Calculated properties

- MnO6RuSn [No. 102]: r2SCAN mean Mn spin moment together with the spin it induces in its surroundings 2.95 μB, mean Ru spin moment together with the spin it induces in its surroundings 1.96 μB
- AlIn2Sc [No. 123]: r2SCAN bulk modulus 73 GPa
- Cr2CuHO4 [No. 187]: r2SCAN+U theoretical smallest valence-to-conduction band separation at the same k-point 2.47 eV
- In2Mg3Se6 [No. 146]: r2SCAN+rVV10 shifted to the HSE06 gap refractive index for 589 nm light polarised normal to the c axis 2.52, RI at 589 nm (along c) 2.51
- NiSc4Zn [No. 216]: r2SCAN Sc 3d orbital occupancy per atom 1.9, normalized first moment of the occupied Sc 3d projected density of states about EF -1.27 eV, Ni 3d orbital occupancy per atom 8.9, normalized first moment of the occupied Ni 3d projected density of states about EF -2.32 eV, Zn 3d orbital occupancy per atom 9.9, normalized first moment of the occupied Zn 3d projected density of states about EF -7.08 eV
- Ga2InMg5 [No. 44]: r2SCAN Ga 4p orbital occupancy per atom 3.0, normalized first moment of the occupied Ga 4p projected density of states about EF -2.79 eV
- Ta6PtAl [Pm-3]: r2SCAN reflectivity (450 nm) 58 %, reflectivity (550 nm) 64 %, reflectivity (633 nm) 63 %, reflectivity (650 nm) 64 %
- Ag2PdTi [No. 99]: r2SCAN net magnetization 0.0 Bohr magnetons per atom
- WMo2Te4Se2 [P3m1]: r2SCAN+rVV10 distance to the convex hull 65 meV per atom, cohesive energy per atom 4.32 eV/atom, volumetric mass density 7.82 g/cm³, energy of formation including the spin-orbit interaction -0.330 eV/atom
- Ce3La2N6Pu [No. 12]: r2SCAN first-neighbor distance r(Ce–N) 2.47 Å, first-neighbor distance r(Pu–N) 2.51 Å, first-neighbor distance r(La–N) 2.64 Å
- Ga2MgNiRh4 [No. 123]: r2SCAN Ni local moment 1.16 μB, Rh local moment 0.34 μB
- PuRb2S4U [No. 10]: r2SCAN+rVV10 Pu 5f orbital occupancy per atom 5.3, normalized first moment of the occupied Pu 5f projected density of states about EF -1.18 eV, S 3p orbital occupancy per atom 4.7, normalized first moment of the occupied S 3p projected density of states about EF -3.69 eV
- In2P4SnZn [No. 121]: r2SCAN single-crystal elastic constant C11 103 GPa, single-crystal elastic constant C12 53.4 GPa, single-crystal elastic constant C13 54.0 GPa, single-crystal elastic constant C33 106 GPa, single-crystal elastic constant C44 50.7 GPa, single-crystal elastic constant C66 50.2 GPa
- Bi2Se3TeY6 [No. 12]: r2SCAN+rVV10 reflectivity (450 nm) 31 %, reflectivity (550 nm) 28 %, reflectivity (633 nm) 30 %, reflectivity (650 nm) 31 %
- AlLa2Rh [No. 38]: r2SCAN Al 3p orbital occupancy per atom 2.0, normalized first moment of the occupied Al 3p projected density of states about EF -1.84 eV
- B4Mg3Mn5O16 [No. 1]: r2SCAN+U Js 0.21 T